LAK on r²SCAN geometries run on amorphous In-Ga-Zn-O (In:Ga:Zn = 2:1:3), O atom (bonded to 2 In and 2 Zn at 1.97 to 2.23 Å), defect-free, melt-quenched sample 6 (remark: such values missed their lab check; a learned potential made the glass) finished: ¹⁷O quadrupolar coupling constant C_Q = -1.77 MHz
r²SCAN with semicore states run on amorphous indium-zinc oxide (1:1 In:Zn), O atom (bonded to 3 In and 1 Zn at 1.95 to 2.22 Å), defect-free, melt-quenched sample 7 (remark: such values missed their lab check; a learned potential made the glass) finished: ¹⁷O quadrupolar coupling constant C_Q = 3.12 MHz
LAK on r²SCAN geometries run on amorphous Ga-Zn oxide (Ga:Zn = 5:1), O atom (bonded to 3 Ga at 1.85 to 1.87 Å), defect-free, quenched sample 8 (remark: such values missed their lab check; a learned potential made the glass) finished: ¹⁷O quadrupolar coupling constant C_Q = 5.54 MHz
r2SCAN run on amorphous In-Ga-Zn-O (In:Ga:Zn = 1:1:2), O atom (bonded to 2 In, 1 Ga and 1 Zn; 2.91 Å from the defect) at an O vacancy (charge 0; the missing O was bonded to 1 Ga and 3 Zn; nearest metals Ga at 1.4 Å, Zn at 1.7 Å, Zn at 1.7 Å, Zn at 2.3 Å and Zn at 3.3 Å) (remark: such values missed their lab check; a learned potential made the glass) finished: ¹⁷O quadrupolar coupling constant C_Q = 2.43 MHz, quadrupolar asymmetry parameter ηQ = 0.65
r2SCAN run on amorphous gallium-zinc oxide (2:1 Ga:Zn), O atom (bonded to 2 Ga and 1 Zn; 2.85 Å from the defect) at an O vacancy (charge 0; the missing O was bonded to 2 Ga and 1 Zn; nearest metals Ga at 1.4 Å, Ga at 1.5 Å, Zn at 2.1 Å, Zn at 3.1 Å and Ga at 3.1 Å) (remark: such values missed their lab check; a learned potential made the glass) finished: ¹⁷O quadrupolar coupling constant C_Q = 5.14 MHz, quadrupolar asymmetry parameter ηQ = 0.72
r2SCAN run on amorphous In-Ga-Zn oxide (In:Ga:Zn = 3:1:2), O atom (bonded to 2 In and 1 Ga; 2.97 Å from the defect) at interstitial H (charge -1; as H on metal; nearest metals Zn at 1.7 Å, In at 1.9 Å, In at 2.2 Å, In at 2.8 Å and In at 3.2 Å) (remark: such values missed their lab check; a learned potential made the glass; usually not the lowest form at this charge) finished: ¹⁷O quadrupolar coupling constant C_Q = 4.02 MHz, quadrupolar asymmetry parameter ηQ = 0.21
r2SCAN run on amorphous indium-gallium oxide (2:1 In:Ga), O atom (bonded to 3 In and 1 Ga; 3.21 Å from the defect) at interstitial H (charge +1; as a hydroxyl; nearest metals Ga at 2.4 Å, In at 2.6 Å, Ga at 2.7 Å, In at 2.7 Å and Ga at 2.8 Å) (remark: such values missed their lab check; a learned potential made the glass; the sign means little, as η is near 1) finished: ¹⁷O quadrupolar coupling constant C_Q = -1.67 MHz, quadrupolar asymmetry parameter ηQ = 0.94
r2SCAN run on amorphous gallium-zinc oxide (1:2 Ga:Zn), O atom (bonded to 3 Ga and 1 Zn; 2.91 Å from the defect) at an O vacancy (charge +2; the missing O was bonded to 2 Ga and 1 Zn; nearest metals Zn at 2.8 Å, Ga at 2.9 Å, Ga at 3.0 Å, Zn at 3.0 Å and Ga at 3.3 Å) (remark: such values missed their lab check; a learned potential made the glass; includes a lasting rearrangement of the glass) finished: ¹⁷O quadrupolar coupling constant C_Q = -2.14 MHz, quadrupolar asymmetry parameter ηQ = 0.67
LAK on r²SCAN geometries run on amorphous In-Ga-Zn-O (In:Ga:Zn = 5:1:3), O atom (bonded to 2 In and 1 Ga at 1.85 to 2.20 Å), defect-free, melt-quenched sample 5 (remark: such values missed their lab check; a learned potential made the glass) finished: ¹⁷O quadrupolar coupling constant C_Q = 4.04 MHz
r2SCAN run on amorphous indium-gallium oxide (1:2 In:Ga), O atom (bonded to 2 In and 2 Ga; 3.49 Å from the defect) at interstitial H (charge +1; as a hydroxyl; nearest metals Ga at 2.6 Å, Ga at 2.6 Å, Ga at 2.7 Å, Ga at 3.1 Å and In at 3.3 Å) (remark: such values missed their lab check; a learned potential made the glass; includes a lasting rearrangement of the glass) finished: ¹⁷O quadrupolar coupling constant C_Q = 3.38 MHz, quadrupolar asymmetry parameter ηQ = 0.29
HSE06 on r²SCAN geometries run on amorphous In-Ga-Zn oxide (In:Ga:Zn = 1:3:2), O atom (neighbours Ga at 1.78 Å (which has 3 O), Zn at 2.01 Å (5 O), In at 2.12 Å (5 O); 2.69 Å from the defect) at an O vacancy holding one H (charge +1; as H on metal; the missing O was bonded to 2 Ga and 1 Zn; nearest metals Ga at 1.8 Å, Ga at 1.9 Å, Zn at 2.2 Å, Ga at 2.9 Å and Zn at 3.4 Å) (remark: such values missed their lab check; a learned potential made the glass) finished: ¹⁷O quadrupolar coupling constant C_Q = 4.88 MHz, quadrupolar asymmetry parameter ηQ = 0.89
HSE06 on r²SCAN geometries run on amorphous In-Ga-Zn-O (In:Ga:Zn = 2:3:1), O atom (bonded to 2 In and 1 Ga; to 1 In, 1 Ga and 1 Zn without the defect; 2.42 Å from the defect) at an O vacancy (charge +2; the missing O was bonded to 3 In; nearest metals In at 2.2 Å, In at 2.4 Å, In at 2.7 Å, Ga at 2.8 Å and Zn at 3.3 Å) (remark: such values missed their lab check; a learned potential made the glass) finished: ¹⁷O quadrupolar coupling constant C_Q = 6.42 MHz
HSE06 on r²SCAN geometries run on amorphous In-Ga-Zn oxide (In:Ga:Zn = 3:1:1), O atom (bonded to 2 In and 1 Zn; 3.28 Å from the defect) at an O vacancy holding one H (charge +1; as H on metal; the missing O was bonded to 2 In and 2 Zn; nearest metals Zn at 1.9 Å, Zn at 1.9 Å, In at 2.1 Å, In at 2.5 Å and Zn at 3.7 Å) (remark: such values missed their lab check; a learned potential made the glass) finished: ¹⁷O quadrupolar coupling constant C_Q = 3.74 MHz
r²SCAN with semicore states run on amorphous In-Ga-Zn-O (In:Ga:Zn = 5:1:6), O atom (bonded to 1 In, 1 Ga and 1 Zn at 1.80 to 2.08 Å), defect-free, melt-quenched sample 5 (remark: such values missed their lab check; a learned potential made the glass) finished: ¹⁷O quadrupolar coupling constant C_Q = 4.61 MHz
r2SCAN run on amorphous In2O3, O atom (bonded to 4 In; 3.85 Å from the defect) at interstitial H (charge +1; as a hydroxyl; nearest metals In at 2.4 Å, In at 2.7 Å, In at 2.8 Å, In at 2.9 Å and In at 3.7 Å) (remark: such values missed their lab check; a learned potential made the glass) finished: ¹⁷O quadrupolar coupling constant C_Q = 3.21 MHz, quadrupolar asymmetry parameter ηQ = 0.16
LAK on r²SCAN geometries run on amorphous indium-zinc oxide (1:2 In:Zn), O atom (bonded to 1 In and 3 Zn; 2.67 Å from the defect) at an O vacancy (charge +2; the missing O was bonded to 2 In and 1 Zn; nearest metals In at 2.1 Å, Zn at 2.2 Å, In at 2.3 Å, Zn at 2.6 Å and Zn at 3.2 Å) (remark: such values missed their lab check; a learned potential made the glass) finished: ¹⁷O quadrupolar coupling constant C_Q = -2.51 MHz